monoclinic zirconia (P2_1/c, No. 14), pair made of carbon replacing oxygen and strontium replacing zirconium (CO–SrZr), charge -1, spin 1/2, on the O site with 3 Zr at a mean 2.09 Å, about C1 symmetry, nucleus: Zr with 7 O at 2.05 to 2.27 Å, 3.13 Å from the atom with the most spin by r²SCAN on HSE06 geometries → net spin on the atom (in its Voronoi cell) 0.013 electrons